Simulation summary

* Ag3BiS4 [I-42m]: r2SCAN+D4+SOC formation energy per atom -0.1 eV per atom
* ordered Cd₀.₄Zn₀.₆Te [I4̄m2, no. 119]: DFT-PBEsol formation energy per atom -0.4 eV per atom
* Al₂C [P6₃/mmc, no. 194]: DFT-PBEsol formation energy per atom 0.0 eV per atom
* TiAlCo₄ [F4̄3m, no. 216]: rev-vdW-DF2 (remark: doubtful: it includes the strain energy of another functional's geometry) formation energy per atom -0.3 eV per atom
* LiBaAs [P4/nmm]: hybrid DFT (HSE06) formation energy per atom -1.1 eV per atom
* Y₂RhPd [Fm3̄m, no. 225]: vdW-DF3-opt2 formation energy per atom -0.9 eV per atom
* HfV2Pd2 [Cmcm]: MACE-MPA-0 (machine-learned potential) formation energy per atom -0.3 eV per atom
* BaZrF₆ [Cmme, no. 67]: r2SCAN+D3(BJ) formation energy per atom -4.2 eV per atom
* Sr5Mg [P-6m2]: hybrid DFT (HSE06) formation energy per atom 0.1 eV per atom
* β-Lu₂Si₂O₇: DFT (LDA) formation energy per atom -3.5 eV per atom
* ScTiAl₆ [P4/mmm, no. 123]: AM05 formation energy per atom -0.4 eV per atom
* Pt₂CuIn [I4/mmm, no. 139]: hybrid DFT (HSE06) (remark: doubtful: it includes the strain energy of another functional's geometry) formation energy per atom -0.5 eV per atom
* GdCuO₂ [P6₃/mmc, no. 194]: DFT (r2SCAN) formation energy per atom -2.5 eV per atom
* In₂AlBP₄ [Amm2, no. 38]: DFT (r2SCAN) formation energy per atom -0.2 eV per atom
* Sn₂Zn₃SeTe₄ [R3̄m, no. 166]: DFT (LDA) (remark: doubtful: it includes the strain energy of another functional's geometry) formation energy per atom -0.2 eV per atom
* In₅GaAs₄Sb₂ [C222, no. 21]: hybrid DFT (HSE06) formation energy per atom -0.3 eV per atom
* AgZnAsS4 [I-4]: AM05 formation energy per atom -0.2 eV per atom
* ordered In₀.₈Ga₀.₂P [R3m, no. 160]: TM formation energy per atom -0.2 eV per atom
* Fe2Zn2Ge [P-3m1]: RPA@PBEsol (remark: doubtful: it includes the strain energy of another functional's geometry) formation energy per atom 0.0 eV per atom
* IrPdSi [F4̄3m, no. 216]: SOGGA formation energy per atom -0.6 eV per atom
* ordered TiS₁.₅Se₀.₅ [C2/m, no. 12]: r2SCAN+D3(BJ) formation energy per atom -1.5 eV per atom
* KCdP [P6̄m2, no. 187]: DFT (r2SCAN) formation energy per atom -0.5 eV per atom
* Ru₂Cu [I4/mmm, no. 139]: MACE-MPA-0 (machine-learned potential) formation energy per atom 0.2 eV per atom
* TiPtCu [P4/nmm, no. 129]: DFT (r2SCAN) formation energy per atom -0.6 eV per atom